First-principles data

Crystal & Symmetry & System & Method & Remark & Result \\
\hline
inverse perovskite La$_3$SnN & - & - & r2SCAN & - & net spin moment 0.00 Bohr magnetons per atom \\
MnGaSbO5 & Pbam & - & r2SCAN+U & - & crystal density 5.99 g/cm3; decomposition energy ΔE$_d$ (compound minus competing phases) 181 meV atom⁻¹ \\
CsCl-type LaAg & Pm-3m & (211) surface & r2SCAN & - & work function 2.85 eV \\
Sr$_2$Zr$_7$O$_{16}$ & R$\bar{3}$, No. 148 & temperature: 300, mass of: Sr, mass: 137.3 & Boltzmann equation in r2SCAN, with Sr's mass set to 137.3 & - & wave-like tunneling fraction of the lattice thermal conductivity at 300 K from the Boltzmann transport equation in r2SCAN with the mass of one element altered 14.00 %; 4-phonon to total scattering rate ratio τ$_{4ph}$⁻¹/τ$_{tot}$⁻¹ for heat-carrying modes with one element's mass rescaled (phonon BTE, r2SCAN, 300 K) 4.0 %; Λ$_{50}$ at 300 K (phonon BTE, r2SCAN, mass of one element changed) 40.8 nm; r2SCAN phonon thermal conductivity in the a direction at 300 K from Boltzmann transport theory with one element's mass artificially altered 4.67 W m⁻¹ K⁻¹; b-axis lattice thermal conductivity at 300 K (BTE, r2SCAN) with the atomic mass of one element changed 4.67 W m⁻¹ K⁻¹; c-axis lattice thermal conductivity at 300 K from the Boltzmann transport equation in r2SCAN with the atomic mass of one element altered 5.42 W m⁻¹ K⁻¹ \\
ErZnAsO (102) & P4/nmm, No. 129 & - & r2SCAN+rVV10 & 4f levels left out & VBM depth below vacuum 3.91 eV \\
Li$_5$Cu(PO$_4$)$_2$ & Pm, No. 6 & - & Boltzmann equation in r2SCAN & - & coherence fraction κ$_C$/(κ$_P$ + κ$_C$) at 300 K from r2SCAN BTE calculations 15.47 %; ratio of largest to smallest principal lattice thermal conductivity at 300 K from the phonon Boltzmann equation at the r²SCAN level 1.34; lattice contribution to the thermal conductivity along the least conducting axis at 300 K, calculated by solving the BTE with the r²SCAN functional 2.76 W m⁻¹ K⁻¹; average phonon linewidth-to-frequency ratio at 300 K from the Boltzmann transport equation with r2SCAN 3.24 %; avg. lattice thermal conductivity (LTC) at 300 K with the r2SCAN meta-GGA 3.21 W m⁻¹ K⁻¹ \\
Li$_3$BiO$_4$ & P2/c, No. 13 & - & HSE06, with r2SCAN's spin-orbit correction & - & calculated photodiode band gap 3.11 eV \\
Sc$_3$S$_4$ & I4/mmm, No. 139 & - & r2SCAN & - & ρ$_{ph}$(300 K) along the best-conducting direction (r2SCAN, SOC-corrected where applicable) 23.85 μΩ·cm \\
LaAu$_3$Si$_2$ & C2/m, No. 12 & - & r2SCAN & - & volume per atom 19.7 Å^3/atom \\
zircon-type ScVO4 & I41/amd & - & HSE06 & - & lattice contribution to the thermal conductivity at 300 K, maximum over all directions (Boltzmann transport, HSE06) 3.57 W m⁻¹ K⁻¹ \\
walstromite (BaCa$_2$Si$_3$O$_9$) & - & - & r2SCAN+rVV10 & - & shear modulus 46 GPa; Young's modulus E 117 GPa \\
L12 ScPt$_3$ & Pm$\bar{3}$m, No. 221 & - & r2SCAN, for the best-conducting or the mean polarisation & above a zero of ε1 at 1.01 eV that is too damped to count & lowest plasmon resonance energy (max-conductivity or avg. polarization) 11.64 eV \\
lanthanum aluminum germanide (LaAlGe) & I4$_1$md, No. 109 & - & r2SCAN & - & crystal density 5.60 g/cm3; decomposition energy ΔE$_d$ (compound minus competing phases) -64 meV atom⁻¹; electronic DOS g(E$_F$) 0.12 per eV per atom \\
Cu2CdSiSe2S2 & C2 & - & full matrix elements in PBEsol, on HSE06's bands & - & μ$_n$ computed using full matrix elements 610 cm² V⁻¹ s⁻¹ \\
BaSr4O5 & R-3m & - & r2SCAN & - & shear modulus 54 GPa; Young's modulus E 134 GPa \\
PdTe5 & P2/m & - & r2SCAN & - & shear modulus 18 GPa; Young's modulus E 46 GPa \\
ordered HgTe$_{0.75}$Se$_{0.25}$ & Pmn2$_1$, No. 31 & - & Meep, on r2SCAN+rVV10 & - & extinction ratio of the wire grid at 248 nm 19.1 dB; TM transmittance of the wire-grid polarizer at 248 nm 51 % \\
LiScGe2O6 & Pbca & - & r2SCAN & - & ΔH$_f$ -2.44 eV/atom \\
SiAs4Se8 & F-43m & - & ensemble Monte Carlo (on r2SCAN's valleys corrected by HSE06) & with imaginary phonons left out & v$_{drift}$ (electrons, F = 100 kV/cm) 0.73 10⁷ cm/s \\
BaMg2O3 & Immm & - & HSE06 & - & calculated VBM–CBM gap 4.71 eV \\
LiHgPO₄ & P4̄2₁m, #113 & - & r2SCANh & without LO-TO splitting & top zone-centre optical mode 1086 cm-1 \\
CaPdSn & Pnma, No. 62 & - & r2SCAN+rVV10, with independent particles & - & extinction coefficient κ of the film at a wavelength of 365 nm 2.26; film refractive index at 365 nm 1.60 \\
In7Te10 & R32 & - & r2SCAN+rVV10, quasi-harmonic to first order & - & direction-averaged linear expansion coefficient α$_L$(300 K) computed with the r2SCAN functional 8.5 ×10⁻⁶ K⁻¹; average linear thermal expansion coefficient from 300 to 1000 K calculated with r2SCAN 8.7 ×10⁻⁶ K⁻¹; r2SCAN Grüneisen parameter γ at 300 K 0.45; α$_V$ B$_T$ (300 K, r²SCAN) 0.50 MPa/K \\
NaCr$_3$O$_8$ & C2/m, No. 12 & - & r2SCAN+U with the gap of HSE06, with independent particles & - & extinction coefficient κ of the film at a wavelength of 193 nm 1.09; film refractive index at 193 nm 1.88 \\
1T-titanium(IV) sulfide & P$\bar{3}$m1, No. 164 & - & r2SCAN+rVV10 & - & shear modulus 31 GPa; Young's modulus E 74 GPa \\
zinc-blende InAs & F-43m & - & HSE06 & - & HSE06 Fermi surface complexity factor for electrons 0.8; HSE06 conduction-band effective mass in the light-mass direction 0.03 m_0; m$_e$* (HSE06, heaviest direction) 0.03 m_0; assured electron Fermi-surface complexity factor N$_v$*K* at the HSE06 level 0.8; assured HSE06 electron DOS effective mass 0.02 m_0; smallest vertical energy difference, up to 5 eV, between the electron band and the next band near the conduction band edge in HSE06 3.80 eV \\
MgSn$_2$O$_5$ & Cmcm, No. 63 & - & r2SCAN, averaged at 300 K, over all directions & - & average hole effective mass 1.94 m_0 \\
Rb2PbO3 & Pnma & - & HSE06 & - & calculated VBM–CBM gap 2.74 eV \\
BeCdSn2P4 & I-4 & - & a thermal average over PBEsol's bands (fitted to HSE06's, with spin-orbit coupling) & - & conductivity effective mass of holes from the HSE06 band structure 0.429 m_0 \\
SrMo$_2$O$_4$(AsO$_4$)$_2$ & P2$_1$/c, No. 14 & - & r2SCAN+rVV10 & - & crystal density 4.42 g/cm3; decomposition energy ΔE$_d$ (compound minus competing phases) 31 meV atom⁻¹; cohesive energy (E$_{coh}$) 5.20 eV/atom \\
ScGa & Cmcm, No. 63 & - & r2SCAN & - & compression modulus 83 GPa \\
CaCu$_2$S$_2$ & P$\bar{3}$m1, No. 164 & - & AMSET without the carriers' screening of phonons (r2SCAN's bands fitted to HSE06's, with spin-orbit coupling) & - & n-type carrier mobility at 600 K computed with AMSET 74 cm² V⁻¹ s⁻¹; maximum n-type power factor at 600 K (AMSET) 4.5 μW/(cm K²); AMSET-predicted Seebeck coefficient α at 600 K for 10¹⁹ cm⁻³ electron doping -207 uV/K; maximum n-type thermoelectric figure of merit at 600 K for an assumed κ$_L$ 0.22; electron mobility μ$_e$ at 600 K along the second-highest-mobility axis (AMSET) 68 cm² V⁻¹ s⁻¹; inverse electron lifetime due to polar phonons in the impurity-free crystal at 600 K 87.8 per ps \\